{"compound": "TaNbNi8Al2", "space_group": "P-4m2", "method": "BEEF-vdW", "remark": "doubtful: it includes the strain energy of another functional's geometry", "ΔE_mix vs. F-43m NbNi4Al and F-43m TaNi4Al [meV per atom]": -0.458}